{"formula": "4H-silicon carbide", "case": "boron-carbon pair (B_{Si}–C_{Si}), 4H polytype, charge 0, C1 symmetry, atom: the defect's C, with 4 C as neighbours", "xc": "r2SCAN meta-GGA", "remark": "further local modes may be missing", "highest single-atom vibrational wavenumber with all other atoms frozen [1/cm]": 772, "Einstein-oscillator wavenumber ν̃_E for one atom vibrating along its second-stiffest axis in an otherwise rigid lattice [1/cm]": 688, "Einstein-oscillator wavenumber ν̃_E for one atom vibrating along its axis of smallest force constant in an otherwise rigid lattice [1/cm]": 627}